Calculated properties

InPd₃Tm₂ (112̄0) surface in P3̄m1, #164 / r2SCAN (remark: on (11−20), next to Pd and Tm) / r2SCAN dissociative adsorption energy of H₂S (adjacent fragments) -2.26 eV
AlInTe₂ in I4/mcm, #140 / r2SCAN / formation energy -0.47 eV/atom
K8Ag8Bi7RhCl40 in P-1, (10-1) surface / r2SCAN / ionization energy 6.45 eV
Ba15SrTi24O64 in Cm / r2SCAN / volume 14.4 A^3/atom
Al₇Gd₈SiO₂₄ (100) surface in P1̄, #2 / r2SCAN / surface energy γ 1.51 J/m^2
Sc₂Ba₂O₅ in Ima2, #46 / r2SCAN / density 5.03 g/cc / signed distance to the hull of all other phases (positive above) 33 meV atom⁻¹ / cohesive energy 6.32 eV/atom
AlMg₈Sb₇F₄₀ in P1, #1 / r2SCAN / magnetic moment per atom 0.00 μ_B/atom
LaPt3Al2 in P6/mmm / r2SCAN / magnetic moment per atom 0.00 μ_B/atom
Fe4Pt in I4/m / r2SCAN / density 10.99 g/cc / signed distance to the hull of all other phases (positive above) 4 meV atom⁻¹ / density of states at the Fermi energy 0.53 per eV per atom
CoFe₆ (011̄2) surface in R3̄m, #166 / r2SCAN / work function 3.79 eV
Fe₁₅Ti₁₆As in Fm3̄m, #225 / r2SCAN / density 6.36 g/cc / signed distance to the hull of all other phases (positive above) 40 meV atom⁻¹ / cohesive energy 4.87 eV/atom / density of states at the Fermi energy 0.64 per eV per atom
In₆Ir (102) surface in P4/mmm, #123 / r2SCAN / surface energy γ 0.50 J/m^2